Crystal & System & Method & Mean In-O bond length [Å] & Mean In-C bond length [Å] & Mean In-N bond length [Å] & Shortest intermolecular hydrogen–hydrogen contact distance [Å] & Closest approach of carbon and hydrogen atoms in different molecules [Å] & Shortest intermolecular carbon–carbon contact distance [Å] \\
\hline
solid In2(CH2SiMe3)4(dmae)2 (CH2SiMe3 has SMILES C[Si](C)(C)[CH2-]) & molecular crystal, space group C2/c, 2 formula units per primitive cell & rev-vdW-DF2 & 2.228 & 2.191 & 2.583 & 2.12 & 2.80 & 3.75 \\